First-principles data

Q: What does r2SCAN meta-GGA give for AlGeBO5 [Pnnm, No. 58]?
A: The B0 is 199 GPa.

Task: estimate the r2SCAN meta-GGA result for IrNaCs2F6 [Fm-3m, No. 225].
Answer: B0 44 GPa